Simulation summary

Crystal, Symmetry, System, Functional, Remark, Result
zirconium silicide ZrSi, "Cmcm, #63", interstitial nitrogen (Nᵢ), RPBE, not checked against measurements, "formation energy relative to the most stable N site in the extreme Zr-rich limit, where a native defect has zero formation energy 2.12 eV; formation energy relative to the most stable N site in the extreme Si-rich limit, where a native defect has zero formation energy 0.00 eV; ΔEf relative to the most stable N site (midpoint chemical potentials) 0.36 eV"
non-crystalline In-Ga oxide of metal composition In:Ga = 3:1, -, "O atom (neighbours Ga at 1.91 Å (which has 5 O), Ga at 1.92 Å (5 O), In at 2.13 Å (5 O); H at 2.28 Å; 2.28 Å from the defect) at interstitial H (charge -1; as H on metal; nearest metals In at 1.7 Å, Ga at 2.3 Å, In at 3.0 Å, Ga at 3.2 Å and Ga at 3.2 Å)", r2SCAN, such values missed their lab check; a learned potential made the glass; the structure isn't a minimum in HSE06; usually not the lowest form at this charge; includes a lasting rearrangement of the glass, C_Q (e²qQ/h) of ¹⁷O 6.30 MHz; electric field gradient asymmetry parameter 0.27
a-InGaZnO₄ at a low density of 4.75 g/cm³, -, "O atom (bonded to 2 In, 1 Ga and 1 Zn at 1.87 to 2.39 Å), defect-free, melt-quenched sample 7", r²SCAN with semicore states, such values missed their lab check; a learned potential made the glass, C_Q (e²qQ/h) of ¹⁷O 4.32 MHz
uncovered Cu(100) substrate, -, "recoil ejection of Cu from the surface, outermost copper atom, bonded to 8 Cu neighbors in the surface, launched outward along the normal with 5.133 eV, 1.01 nm² surface cell at 0 K, one trajectory", r²SCAN molecular dynamics, "may be off, as the trajectory didn't conserve energy well", magnetization integrated over the atomic spheres of the Cu at 139.58 fs 0.24 Bohr magnetons; magnetization integrated over the atomic spheres of the Cu at 175.45 fs 0.28 Bohr magnetons
"bare WC(0001), ending in W", -, "reaction Ru(EtCp)2 → C14H17Ru* + H* (by C-H scission; Ru(EtCp)2 = bis(ethylcyclopentadienyl)ruthenium), lateral cell area: 0.88 nm²", r²SCAN+rVV10, not checked against measurements, reaction energy from the separated reactants to the adsorbed products -3.79 eV
gas-phase reaction NiCl2(OMe2) → NiCl2 + Me2O, -, -, r²SCAN-D4//PBE0-D3(BJ), this method missed its lab check, DH_298 (bond dissociation enthalpy) 79.2 kJ mol⁻¹
the first transition state in the aqueous cleavage of the Si-O bond of SiF3-OSi(OH)F2 (a cluster model of SiO2) by HF2⁻, -, "3 further explicit waters, etchant at 1 mol/L, associative path; at this point: Si-F forms and 2 H transfers", ωB97M-V/SMD//B3LYP-D4, -, Wiberg index of the scissile Si–O bond to the leaving group 0.76; IAO charge on the central Si atom 2.12 e; IAO partial charge of the leaving oxygen atom -1.02 e; bond order (Wiberg) of the nascent Si–F bond 0.12
bare C54-TiSi2(001) versus amorphous HfO2 with 6.7 OH per nm², -, "initial uptake of tetrakis(dimethylamido)hafnium with no inhibitor, precursor at 10 Pa", transition-state theory on optB88-vdW//r²SCAN+rVV10 (no better than guessing on published processes), "r2SCAN+rVV10 missed its lab check on sticking probabilities; first steps on ideal surfaces, not a film's selectivity; one patch of a glass that a learned potential made; the slab has a lower form; this approach missed its lab check on selectivity; uptake on TiSi2(001) may be too high", decimal log of the ratio of uptake rates on TiSi₂(001) and on HfO₂ at 150 °C 0.0; decimal log of the ratio of uptake rates on TiSi₂(001) and on HfO₂ at 250 °C 0.0; decimal log of the ratio of uptake rates on TiSi₂(001) and on HfO₂ at 350 °C 0.0